DFT results

C15 CaNi<sub>2</sub> (#227) by PBEsol, quasi-harmonic to first order → average linear thermal expansion coefficient at 300 K (PBEsol) 13.64 ×10⁻⁶ K⁻¹, average linear thermal expansion coefficient from 300 to 1000 K calculated with PBEsol 14.5 ×10⁻⁶ K⁻¹, average Grüneisen parameter at 300 K (PBEsol) 1.56, PBEsol temperature derivative of pressure at constant volume at 300 K 4.20 MPa/K
NaGaTe2 (I4/mcm) by PBEsol, quasi-harmonic to first order → average linear thermal expansion coefficient at 300 K (PBEsol) 29.7 ×10⁻⁶ K⁻¹, average Grüneisen parameter at 300 K (PBEsol) 1.51, PBEsol temperature derivative of pressure at constant volume at 300 K 2.19 MPa/K